## initially bare rutile GeO2(110), after replacing 8.4 O per nm² by S, 1.07 nm² surface cell
RPBE//r²SCAN+rVV10 results
remark: a rebuilt layer, which a real surface needn't reach; sensitive to the slab's thickness
shift of the vacuum level from the unmodified surface (against the potential deep in the slab): 0.16 eV

## O vacancy near the interface of Al-doped HfO2/SiO2 on Si(001), 0.8 Å into the amorphous SiO2 from interface 2, the first interface of SiO2 with HfO2, total charge 0, reaction: Si-Si + H2O → Si-OH + H-Si
HSE06 hybrid DFT results
remark: one path at one site in one model; an end point may not be fully relaxed; may include a change elsewhere in the stack; not checked against measurements
forward barrier: 1.59 eV
reverse barrier: 2.84 eV
reaction energy (final less initial state): -1.25 eV

## amorphous In-Zn oxide (In:Zn = 2:1), O atom (bonded to 3 In and 1 Zn; 2.78 Å from the defect) at an O vacancy (charge +2; the missing O was bonded to 3 In and 1 Zn; nearest metals In at 2.3 Å, Zn at 2.4 Å, In at 2.7 Å, In at 2.8 Å and In at 3.0 Å)
HSE06 on r²SCAN geometries results
remark: such values missed their lab check; a learned potential made the glass; includes a lasting rearrangement of the glass
quadrupole coupling C_Q of ¹⁷O: 0.72 MHz

## normal Si-Si bond near the SiO2/Si0.75Ge0.25(001) interface (relaxed Si0.75Ge0.25), 0.7 Å deep in Si0.75Ge0.25 from interface 2, site coordinated by 1 O and 3 Si
r2SCAN meta-GGA results
remark: one site in one model; shallow levels aren't counted
stable charge across the gap of Si0.75Ge0.25: 0.00 e

## bare Co(0001) slab, Al atom (in C2H6Al; bonded to 2 C, and to 3 Co of the surface) of the adsorbed product of the step AlHMe2 → AlMe2* + H*, adsorption density 1.19 nm⁻²
r²SCAN on r²SCAN+rVV10 geometries results
remark: the product may have lower forms
Bader charge of Al (ground state): 2.06 e
Bader charge of Al (with the core hole, counting its charge): 1.26 e
adsorbate's gain of Bader electrons with the core hole (which overstates the charge transfer): 1.52

## m-hafnium oxide, Mg_{Hf}-Ta_{Hf} associate, charge -2, spin 1/2, about C1 symmetry, nucleus: Hf with 7 O at 2.06 to 2.24 Å, 3.44 Å from the atom with the most spin
DD-PBE0 on HSE06 geometries results
remark: hardly checked against measurements for such a metal; the isotropic part lacks core polarization
isotropic ¹⁷⁷Hf hyperfine coupling a: 11.4 MHz
axial ¹⁷⁷Hf hyperfine coupling b (A∥ = a + 2b): 0.37 MHz

## 4H-SiC (P63mc), Au on Si's site, 4H polytype, charge -1, spin 1, on the hexagonal site of Si, about Cs symmetry, nucleus: Si with 4 C at 1.83 to 1.89 Å, 3.16 Å from the atom with the most spin, mean of 2 alike
PBEsol on HSE06 geometries results
remark: the ground state is unsure
net spin on the atom (in its Voronoi cell): 0.007 electrons

## O-deficient orthorhombic Pca2_1 Hf0.5Zr0.5O2 with uncompensated vacancies on 1.56% of the O sites, (001) film, equibiaxial strain +2%, one SQS realization (Hf16Zr16O63), lowest unconstrained path found for polarization switching in 32 f.u.
HSE06 on r²SCAN+rVV10 geometries results
remark: the saddle is unconfirmed
computed band gap (at the transition state): 2.37 eV

## a-Si2N2O whose surface holds 1.7 NH2, 3.4 OH and 3.4 NH per nm², surface Si atom (bonded to O and 3 N, and to O of the adsorbate; 1.9 Å below the adsorbate-free surface's top heavy atom) beside intact adsorbed hexafluoroacetylacetone (enol), adsorption density 0.85 nm⁻²
r²SCAN ΔSCF on r²SCAN+rVV10 geometries results
remark: its lab check passed, but had no case like this; one small patch, and a learned potential made the glass; the surface is metastable, as it has a lower form; at best metastable, as a reacted form is lower
core-level Si 2p3/2 binding energy (from the vacuum level of the adsorbate-free surface, calibrated to one measured line): 107.81 eV
core-level Si 2p3/2 binding-energy shift (relative to the substrate's own line): 1.15 eV
initial-state part of the Si 2p3/2 shift (relative to the substrate's own line): 1.31 eV
final-state (screening) part of the Si 2p3/2 shift (relative to the substrate's own line): -0.16 eV

## F adsorbed on Si-terminated ZrSi2(021), b > a > c, F at 1.6 atoms nm⁻², global-minimum site
BEEF-vdW on rescaled rev-vdW-DF2 geometries results
remark: the same calculation in rev-vdW-DF2 missed its lab check on pure metals
adsorption energy (F taken from gaseous HF minus ½ H2, negative if exothermic): -1.39 eV

## cyclopentadienyl (Cp) adlayer on Si/Ti-terminated Ti5Si3(0001), surface cell area 1.44 nm²
rev-vdW-DF2 results
remark: not checked against measurements; the surface itself rearranges; the program warned about an electronic state
mean formation energy per adsorbate (2.8 per nm², against CH4(g) and H2(g)): 4.40 eV

## non-crystalline In–Ga–Zn oxide with [In]:[Ga]:[Zn] = 5:1:3, Zn atom (bonded to 5 O; to 4 O without the defect; 3.79 Å from the defect) at an O vacancy holding one H (charge -1; as H on metal; the missing O was bonded to 2 In and 2 Zn; nearest metals In at 1.7 Å, In at 2.0 Å, Zn at 2.3 Å, Zn at 2.9 Å and Ga at 3.6 Å)
r2SCAN meta-GGA results
remark: such values missed their lab check; a learned potential made the glass; it may ionize in a larger cell; metals trap two of the electrons, and in HSE06 such forms are almost never as stable as charge +1
quadrupole coupling C_Q of ⁶⁷Zn: -16.7 MHz
field-gradient asymmetry η: 0.85

## Mo(110)(2×1)-O at half-monolayer coverage, threefold-hollow sites, one impact of a neutral 25 eV Kr atom, incident along the normal, on a line that passes 0.97 Å from Mo 0.1 Å below the top and 1.70 Å from Mo at the top, slab at 0 K
r²SCAN molecular dynamics results
remark: one trajectory, not a mean
kinetic energy of the atoms that stay (at the run's end, after 376 fs): 5.94 eV
gain in potential energy (at the run's end, after 376 fs): 8.66 eV
energy carried off by the damping that stands for the surrounding solid (at the run's end, after 376 fs): 7.76 eV

## bare Rh(111), Si atom (in C2H6Si; bonded to 2 C, and to 3 Rh of the surface) of the adsorbed product of the step SiMe3* → SiMe2* + Me* (earlier: SiMe3(NMe2) dissociates at its bond to NMe2), coverage 1.01 per nm²
RPBE ΔSCF on r²SCAN+rVV10 geometries results
remark: not checked against measurements; the product may have lower forms
core-level Si 2p3/2 binding-energy shift (relative to Si bonded to N and 3 C in gaseous SiMe3(NMe2), after adding the adsorbate-free surface's work function): -1.65 eV

## gas-phase reaction CH2CHNCCH2 → CH2CNH + C2H2
CCSD(T)//PBE0-D3(BJ) results
remark: the same calculation in ωB97M-V missed its lab check on main-group barriers
activation enthalpy at 298 K (one step): 353.6 kJ/mol

## Si52N56H16 supercell representing Si-rich amorphous SiN:H with 13 at% H, reaction Si-H + NH3 → Si-NH2 + H2 of one molecule with one Si-H bond, at one 1.49 Å bond picked for a low transition state, with the attacked Si bonded to 2 H and 2 N, and the leaving H to 1 Si, before the molecule comes
r²SCAN+rVV10 results
remark: the glass is a bond-switching model
Bader charge of the attacked Si: 2.90 e
Bader charge of the leaving H: -0.68 e

## Ba,Mo-codoped polar orthorhombic HfO2 (Pca2₁) with 3.12% Ba and 3.12% Mo on the cation sites, fully relaxed, one Hf30BaMoO64 SQS, uniform switching through the tetragonal P4_2/nmc structure
DFT-LDA results
remark: the same calculation in r2SCAN+rVV10 missed its lab check; real films switch at far lower fields
intrinsic coercive field from the path's steepest slope (forward): 13.6 MV/cm
intrinsic coercive field from the path's steepest slope (backward): 13.6 MV/cm

## IGZO (P2/m, #10), N_{O}-V_{In} associate, Ga and Zn ordered in rows, charge +1, spin 1/2, on the In site with 6 O at a mean 2.19 Å and the O site with 1 Ga and 3 In at a mean 2.15 Å, about C1 symmetry, nucleus: In with 6 O at 2.13 to 2.42 Å, 2.84 Å from the atom with the most spin
HSE06 hybrid DFT results
remark: the isotropic part lacks core polarization
principal ¹¹⁵In hyperfine value (smallest in size): 16.3 MHz
principal ¹¹⁵In hyperfine value (middle in size): 17.1 MHz
principal ¹¹⁵In hyperfine value (largest in size): 22.4 MHz

## metathesis reaction NiCl2 + Zn(C2H5)2 → Ni(C2H5)Cl + Zn(C2H5)Cl in the gas phase
ωB97X-D3(BJ) results
Ni-Cl distance (reacting bond in the first reactant): 2.07 Å
Ni-Cl Mayer bond order (reacting bond in the first reactant): 1.15
Hirshfeld charge on the Ni in the first reactant: 0.41 e
Zn-C distance (reacting bond in the second reactant): 1.96 Å
Zn-C Mayer bond order (reacting bond in the second reactant): 0.97
Hirshfeld charge on the Zn in the second reactant: 0.48 e

## zirconium replacing one molybdenum atom 0.1 Å below the tetragonal MoSi2(110) surface terminated by molybdenum and silicon
RPBE on rescaled rev-vdW-DF2 geometries results
remark: the same calculation in rev-vdW-DF2 missed its lab check on pure metals
substitution energy (Zr taken from solid Zr, Mo returned to solid Mo): -0.55 eV
segregation energy (from the like site 4.6 Å deep, negative if this site is favored): -1.58 eV

## unsupported (10-10) nanosheet of 6 cation layers taken from the wurtzite polymorph of AlN (P6_3mc), dopants in the second cation layer: 1 In for Al in a bare 3×2 cell of 92 Å²
r²SCAN on r²SCAN+rVV10 geometries results
remark: not checked against measurements
solution energy (taking up wurtzite InN and giving off wurtzite AlN): 0.519 eV per In
change on doping in the vacuum-level step (face near the dopants minus far face): -0.08 eV

## rutile TiO2 with 2 Al for Ti and 1 O vacancy in 8 formula units, lowest arrangement found, (101) film strained 50% of the way to the lattice of MoO2, space group P1, the ideal rutile cell's axes
DFT-LDA results
remark: not checked against measurements; the film keeps a shear from its dopants' order; undoped rutile TiO2 comes out much too soft; includes local shifts around the defects
ionic polarization from formal charges: 15.0 μC/cm²

## aluminum (Fm-3m, #225), substitutional-interstitial Co-N pair (Co on the Al site), separated by 3.46 Å, 2 host atoms adjacent to both, 4 Al around N, 108-site supercell
r2SCAN meta-GGA results
remark: not checked against measurements; may not be converged with the k-mesh
binding energy (positive if they attract): -0.013 eV

## amorphous ternary oxide containing gallium and zinc in a mole ratio of 1 to 5, O atom (bonded to 4 Zn at 1.96 to 2.03 Å), pristine structure from quench run 5
LAK on r²SCAN geometries results
remark: such values missed their lab check; a learned potential made the glass
quadrupole coupling C_Q of ¹⁷O: -1.69 MHz